Computed values

* CH2 adsorbed on Mo(110) precovered with 8.9 Cl per nm², 1.12 nm² cell: rev-vdW-DF2 (remark: the layer rearranges into a higher form than its reference, and a lower one may exist) minimum adsorbate–surface C–Mo distance 2.19 Å, minimum adsorbate–surface H–Mo distance 1.97 Å, longest C-H bond length in the adsorbate 1.16 Å